| Compound | Symmetry | System | Theory | Result | experimental value |
|---|---|---|---|---|---|
| RuIr | P-6m2 | - | DFT (PBE) | mean atomic volume 14.1 Å³ per atom | - |
| Hf2SnSiO8 | I-4m2 | -1.2% uniaxial strain along [110] | r2SCAN meta-GGA | mean atomic volume 11.9 Å³ per atom | - |
| CeB6 (cerium hexaboride) | Pm-3m | - | DFT (PBEsol) | density of states N(E) averaged over approximately EF ± 0.2 eV 0.811 states/eV per atom; DOS spin polarization near EF 56.10 %; maximum spin magnetic moment on a single atom 0.487 Bohr magnetons | ordered moment = 0.7 μB (CaB6 type, for Ce, 1.3 K) |
| CaFe2TiO6 | R3 | - | MACE-MPA-0 (machine-learned potential) | elastic tensor component C44 55.15 GPa; Hill-averaged Poisson ratio 0.329; polycrystalline longitudinal sound velocity 7.404 km/s; S-wave velocity of the polycrystalline material 3.741 km/s; θD from the mean sound velocity 554.5 K | - |
| Pb4C3Ge | Cm | - | SevenNet-0 (machine-learned potential) | B0 42 GPa | - |
| ordered Zr0.5Ti0.5Ge | Amm2 | - | DFT-LDA | mean atomic volume 16.6 Å³ per atom | - |
| In2GaAs2Sb | P3m1 | - | PET-OMAD-S (machine-learned potential) | ΔHf -0.13 eV per atom | - |
| tetragonal germania | - | ε_[100] = -1.6%, uniaxial | rigid-ion Morse (force field) | wavenumber of the lowest-lying optical phonon at the Brillouin zone centre (negative if imaginary) 217.4 cm-1 | - |